When an N atom (in C2H6N; bonded to 2 C, and to Si of the surface) of reacted Sn(NMe2)4 (split into C4H12N2Sn (with no bond to the surface), C2H6N (on Si) and C3H9N (with CH3 from the slab, with no bond to the surface)) on SiO2(101) (α-cristobalite, OSiMe3: 2.4 nm⁻², OH: 2.4 nm⁻²) (θ = 0.61 nm⁻²) is calculated with HSE06 ΔSCF on r²SCAN+rVV10 geometries (remark: not checked against measurements; one of several forms of this termination; other products may be lower), the shift in N 1s binding energy from that of N bonded to 2 C and Sn in tetrakis(dimethylamido)tin(IV) vapour is -0.61 eV.